Computed values

Task: estimate the r²SCAN with HSE06 band edges result for lithium at the calcium position (LiCa) in orthorhombic Ca2Ge (Wyckoff site 4c, atomic coordinates 0.15, 0.25, 0.58).
Answer: charge-state transition level (0/-) referenced to the VBM 0.01 eV and charge-state transition level (0/-) under the CBM 0.73 eV

Q: What does r²SCAN with HSE06 band edges give for nitrogen at the oxygen position (NO) in K4B10O15(OH)4 (C2/c) (Wyckoff site 8f, x = 0.17, y = 0.49, z = 0.03, optimal growth conditions for forming this defect)?
A: The defect formation energy at mid-gap is 3.29 eV.

Task: estimate the r²SCAN with HSE06 band edges result for an oxygen vacancy (VO) in Ag6W3O8(TeO3)4 (C2/c) (at (0.21, 0.06, 0.34), Wyckoff 8f, μi from equilibrium with the crystal's decomposition phases) (remark: further charges may be stable).
Answer: E_form at the VBM (q = +2) -0.91 eV and E_form at the VBM (q = 0) 2.27 eV

Task: estimate the RPA+ on r²SCAN's orbitals result for interstitial helium diffusion in diamond-cubic C (q = 0).
Answer: migration energy for three-dimensional diffusion 2.27 eV